## HfZr3Zn2In5 [#6]
DFT-PBEsol results
near-Fermi-level density of states (DOS, window half-width ≈ 0.4 eV): 0.466 states/eV per atom
Hill shear modulus: 58.69 GPa
modulus of elasticity (Hill average): 147.6 GPa
ω_max(Γ) of the simulation cell: 222.3 cm⁻¹
formation energy referenced to the P2/m phases of Zr4Zn2In5 and Hf4Zn2In5: -2.470 meV atom⁻¹
Poisson's ratio (Voigt–Reuss–Hill average): 0.257